Calculated properties

When FrK3Br4 (No. 65) is calculated with PBEsol, the conduction-band effective mass is 0.36 mₑ. We ran PBEsol on YScNb2O8 (No. 3) and found that its mean electronic dielectric constant ε_∞ is 5.269 and its orientationally averaged refractive index in the long-wavelength limit is 2.295. We ran HSE06 on Al4PAsSb2 (No. 115) and found that its calculated energy band gap is 1.3 eV. When SrMgCu2Zn2 (No. 164) is calculated with r²SCAN, the average volume per atom is 19 Å^3/atom. We ran HSE06 on Hg2AgInSe4 (No. 121) and found that its calculated energy band gap is 0.3 eV. When VRuCuAu (No. 47) is calculated with PBEsol+SOC, the magnetic moment is 0.2 μB per atom. We ran PBEsol on LaCd (No. 63) and found that its bulk modulus B_0 is 39 GPa. We ran PBEsol on Rh2CuZn3 (Cmmm) and found that its bulk modulus B_0 is 177 GPa. We ran r2SCAN0 on Sr2PdH4 (No. 139) and found that its calculated direct band gap is 2.834 eV. When MgAsO3 (No. 148) is calculated with r²SCAN, the enthalpy of formation is -1.8 eV per atom. We ran r2SCAN+rVV10 on BaVF6 (R-3m) and found that its enthalpy of formation is -3.7 eV per atom. We ran r²SCAN on MgCd4Te5 (No. 119) and found that its average volume per atom is 35 Å^3/atom. We ran TASK on Ca3Zn3S4Te2 (No. 156) and found that its conduction-band effective mass is 0.33 mₑ. We ran r2SCAN+rVV10 on NiCu (Pmma) (on the lattice of PtCu) and found that its density of electronic states g(E) within roughly 0.2 eV on either side of the Fermi level is 0.961 states/eV per atom, its avg. Fermi velocity v_F is 2.875 10⁵ m/s, its electron spin polarization in an energy window around E_F is -65.07 % and its highest spin magnetic moment among all atomic sites is 0.652 μ_B. When Hf4InC2Se (No. 187) is calculated with AM05, the density of electronic states g(E) within roughly 0.2 eV on either side of the Fermi level is 0.179 states/eV per atom. We ran BLYP on MgZr3C (No. 221) (remark: doubtful: it includes the strain energy of another functional's geometry) and found that its enthalpy of formation is -0.4 eV per atom. When magnesium hafnate (No. 148) is calculated with PET-OMat-S (machine-learned potential), the average volume per atom is 12 Å^3/atom. We ran PBEsol on LiYTe2 (I41/amd) and found that its Debye temperature derived from elastic moduli is 238.8 K. When Nb4S3Se5 (No. 156) (uniaxial [1-100] strain of +2.4%) is calculated with optB86b-vdW, the calculated energy band gap is 0.0 eV. When Pd4Cu (I4/mmm) is calculated with MACE-MPA-0 (machine-learned potential) (remark: without LO-TO splitting), the highest-frequency Γ mode without LO–TO splitting is 200 cm⁻¹. When CsKO2Cl (No. 8) is calculated with PBEsol (remark: without LO-TO splitting), the highest-frequency Γ mode without LO–TO splitting is 1185 cm⁻¹. When orthorhombic WSnO4 (biaxial ε_∥ = +1.5%, (001) plane) is calculated with PBEsol, the strain energy E_s is 2.832 meV atom⁻¹ and the mean biaxial stress (tension positive) is 2.146 GPa. We ran rVV10 on MgVI3Br (No. 12) and found that its harmonic mean of the directional hole effective masses is 2.449 mₑ, its G_H is 11.07 GPa, its Hill-averaged Young's modulus is 28.28 GPa, its maximum zone-centre vibrational frequency of the computational cell is 244.2 cm⁻¹, its highest spin magnetic moment among all atomic sites is 2.725 μ_B and its mixing energy relative to MgVI4 and MgVBr4 in the P2/m structure is 7.847 meV atom⁻¹. When AgCuSc2S4 (No. 121) is calculated with r²SCAN, the bulk modulus B_0 is 68 GPa. We ran MACE-MPA-0 (machine-learned potential) on PdB4 (No. 166) and found that its average volume per atom is 8 Å^3/atom. When TiMoCN (No. 25) is calculated with PBEsol, the density of electronic states g(E) within roughly 0.2 eV on either side of the Fermi level is 0.674 states/eV per atom, the avg. Fermi velocity v_F is 2.497 10⁵ m/s, the G_H is 184.5 GPa, the Hill-averaged Young's modulus is 460.6 GPa, the direction-averaged ω_p is 3.817 eV and the ρ_0λ averaged over transport directions is 10.32 10⁻¹⁶ Ω m². We ran BLYP on ScAuAg (No. 107) and found that its density of electronic states g(E) within roughly 0.4 eV on either side of the Fermi level is 0.392 states/eV per atom. We ran r²SCAN on Ga2AlPAs2 (Cm) (remark: without LO-TO splitting) and found that its highest-frequency Γ mode without LO–TO splitting is 422 cm⁻¹. We ran PET-OMat-S (machine-learned potential) on HgCd3O4 (No. 47) (uniaxial [010] strain of +3%) and found that its average volume per atom is 14 Å^3/atom. We ran HSE06 on TlGa3Al2Sb6 (No. 156) and found that its average volume per atom is 30 Å^3/atom. We ran PBEsol on Mg2Pd3Zn (No. 123) and found that its c33 is 141.8 GPa, its c44 is 73.58 GPa, its Poisson's ratio (Hill) is 0.322, its polycrystalline longitudinal elastic wave velocity v_l is 4.798 km s⁻¹, its transverse acoustic velocity v_T in polycrystalline form is 2.458 km s⁻¹ and its Debye temperature derived from elastic moduli is 333.3 K. We ran r²SCAN on BaCuAs (P-6m2) (on the lattice of BaPdAs) and found that its lowest optical-branch frequency at the BZ center (negative for an imaginary mode) is 88.45 cm⁻¹.